Rb2NaAgF6 (#225) by r2SCAN → me* (DOS) 3.9 mₑ, conduction-band effective DOS at room temperature 1.9e+20 cm⁻³, energy distance to the next-lowest conduction band with the same spin orientation 0.11 eV, effective hole mass 11 mₑ, m*_DOS,h 11 mₑ, valence-band effective DOS at room temperature 8.9e+20 cm⁻³
Li6FeH8 (#225) by r2SCAN → me* (DOS) 1.6 mₑ, conduction-band effective DOS at room temperature 5.2e+19 cm⁻³, energy separation to the next conduction band 2.23 eV, effective hole mass 5.1 mₑ, m*_DOS,h 9.9 mₑ, valence-band effective DOS at room temperature 7.8e+20 cm⁻³
RbLiAc2O4 (#63) by r2SCAN → me* (DOS) 0.46 mₑ, conduction-band effective DOS at room temperature 7.8e+18 cm⁻³, energy separation to the next conduction band 0.37 eV, effective hole mass 3.0 mₑ, m*_DOS,h 6.2 mₑ, valence-band effective DOS at room temperature 3.9e+20 cm⁻³
AcOI (P4/nmm) by r2SCAN+rVV10 → me* (DOS) 0.62 mₑ, conduction-band effective DOS at room temperature 1.2e+19 cm⁻³, energy separation to the next conduction band 0.05 eV, effective hole mass 1.5 mₑ, m*_DOS,h 2.9 mₑ, valence-band effective DOS at room temperature 1.3e+20 cm⁻³
SCGO (SrGa3Cr9O19) by r2SCAN+U → me* (DOS) 3.0 mₑ, conduction-band effective DOS at room temperature 1.3e+20 cm⁻³, energy distance to the next-lowest conduction band with the same spin orientation 0.00 eV, effective hole mass 37 mₑ, m*_DOS,h 18 mₑ, valence-band effective DOS at room temperature 2e+21 cm⁻³
RbAg2Br3 (Cmcm) by r2SCAN+rVV10 → me* (DOS) 0.35 mₑ, conduction-band effective DOS at room temperature 5.3e+18 cm⁻³, energy separation to the next conduction band 1.61 eV, effective hole mass 1.5 mₑ, m*_DOS,h 2.0 mₑ, valence-band effective DOS at room temperature 7.1e+19 cm⁻³
KCo2PdBr8 (P-1) by r2SCAN+U+rVV10 → me* (DOS) 5.7 mₑ, conduction-band effective DOS at room temperature 3.4e+20 cm⁻³, energy distance to the next-lowest conduction band with the same spin orientation 1.90 eV, spin splitting between the conduction band edges 0.19 eV, effective hole mass 1.9 mₑ, m*_DOS,h 1.4 mₑ
K3CeU2O9 (#156) by r2SCAN+U → me* (DOS) 30 mₑ, conduction-band effective DOS at room temperature 4.1e+21 cm⁻³, energy distance to the next-lowest conduction band with the same spin orientation 0.02 eV, spin splitting between the conduction band edges 0.02 eV, m*_DOS,h 25 mₑ, valence-band effective DOS at room temperature 3.2e+21 cm⁻³